Calculated properties

rhombohedral ordered In$_{0.2}$Ga$_{0.4}$Al$_{0.4}$P(11-20) surface (#160), film 7.8 angstroms in thickness | PET-OMat-S+D3(BJ) (machine-learned potential) | γ$_{surf}$: 1.0 J/m²
orthorhombic PtNiSi$_{2}$(010) surface (#26), film 17.2 angstroms in thickness | SevenNet-l3i5 (machine-learned potential) | γ$_{surf}$: 1.8 J/m²
trigonal ordered In$_{0.5}$Ga$_{0.5}$P$_{0.5}$As$_{0.5}$(11-20) surface (#156), film 4.1 angstroms in thickness | SevenNet-0+D3(BJ) (machine-learned potential) | γ$_{surf}$: 0.6 J/m²
orthorhombic Ge$_{2}$N$_{2}$O(010) surface (#36), film 11.7 angstroms in thickness | GGA-PBEsol (remark: doubtful: it includes the strain energy of another functional's geometry) | γ$_{surf}$: 1.6 J/m²
orthorhombic W$_{2}$MoSi$_{6}$(001) surface (#21), film 13.3 angstroms in thickness | LDA (remark: doubtful: it includes the strain energy of another functional's geometry) | γ$_{surf}$: 2.3 J/m²
Si3As3N (P63/m), (0001) surface, 5.7 Å film | GGA-PBEsol | γ$_{surf}$: 0.4 J/m²
orthorhombic AuCuSn$_{2}$(010) surface (#44), film 10.5 angstroms in thickness | GGA-PBEsol | γ$_{surf}$: 1.2 J/m²
TiWO5 (Pmn21), (100) surface, 5.7 Å film | PET-OMat-S (machine-learned potential) | γ$_{surf}$: 0.7 J/m²
B2 TiZn (Pm-3m), (110) surface, 4.4 Å film | GGA-PBEsol | γ$_{surf}$: 2.0 J/m²
L10 CoPt(110) surface (#123), film 3.8 angstroms in thickness | rVV10 (remark: doubtful: it includes the strain energy of another functional's geometry) | γ$_{surf}$: 2.2 J/m²
CrB-type CaSi (Cmcm), (001) surface, 3.9 Å film | GGA-PBEsol | γ$_{surf}$: 1.0 J/m²
tetragonal ordered ZnSe$_{0.8}$Te$_{0.2}$(100) surface (#119), film 8.1 angstroms in thickness | GGA-PBEsol | γ$_{surf}$: 0.4 J/m²
PtCu2 (P21/m), (001) surface, 12.8 Å film | GGA-PBEsol | γ$_{surf}$: 1.5 J/m²
rhombohedral PtAuIn$_{4}$(11-20) surface (#166), film 9.3 angstroms in thickness | r²SCAN (remark: doubtful: it includes the strain energy of another functional's geometry) | γ$_{surf}$: 0.9 J/m²
rhombohedral ScGaO$_{3}$(11-20) surface (#161), film 5.2 angstroms in thickness | GGA-PBE | γ$_{surf}$: 1.2 J/m²
G-phase MnAl$_{12}$(001) surface, film 7.4 angstroms in thickness | WC (remark: doubtful: it includes the strain energy of another functional's geometry) | γ$_{surf}$: 1.2 J/m²